DFT results

* Al₂GaScN₄ (P4mm, #99), at p = 4 GPa: M08-HX calculated lowest direct band-gap energy E_dir 4.668 eV
* Pd₂HfSi (P6₃/mmc, #194), constrained to the HfPd₂Al lattice: DFT (PBEsol) ab-plane electron-phonon resistivity at 300 K 32.34 uOhm cm, phonon contribution to the c-axis resistivity at 300 K 113.6 uOhm cm, λe-ph 0.691, mean free path of electrons at 300 K 4.629 nm
* CdSrBaF₆ (Imm2, #44): PET-MAD-S 1.6 (machine-learned potential) mean atomic volume 16.2 Å^3/atom
* InRhHf₄ (P4/mmm, #123): SG4 density of states within about 0.2 eV of the Fermi energy 0.686 states/eV per atom
* Li2Zn2AsP (Cm): MACE-MPA-0+D3(BJ) (machine-learned potential) enthalpy of formation -0.52 eV per atom
* Pt2Co3 (R-3m): MACE-MPA-0 (machine-learned potential) (remark: without LO-TO splitting) highest Γ-point phonon frequency 250 cm-1
* Al₂Se₅ (I4/m, #87): PET-OMAD-S (machine-learned potential) mean atomic volume 23.5 Å^3/atom
* Al₂GaAs₃ (I4̄m2, #119): PBEsol+SOC calculated lowest direct band-gap energy E_dir 1.140 eV
* Al₅P₄Sb (Imm2, #44): r2SCAN meta-GGA calculated lowest direct band-gap energy E_dir 0.842 eV
* TiGeSi (C2/c, #15): PET-OMat-S (machine-learned potential) mean atomic volume 15.2 Å^3/atom
* Zr₂HfS₃Se₃ (P3m1, #156): HSE06 hybrid DFT (remark: doubtful: it includes the strain energy of another functional's geometry) enthalpy of formation -1.64 eV per atom
* In₂Zr₃Si (P4/mmm, #123): r2SCAN meta-GGA enthalpy of formation -0.47 eV per atom
* W5Nb3 (Pm): HSE06 hybrid DFT calculated band gap 0.00 eV
* α-Ta₂C (P3̄m1, #164), -0.8% equibiaxial strain in (112̄0): HSE06 hybrid DFT wavenumber of the lowest-lying optical phonon at the Brillouin zone centre (negative if imaginary) 132.5 cm-1
* Pd₅Ge₂Si₃ (P4/mmm, #123): MVS density of states within about 0.2 eV of the Fermi energy 0.413 states/eV per atom
* KAcSe₂ (R3̄m, #166), -3% equibiaxial strain in (0001): DFT (PBEsol) εs 11.6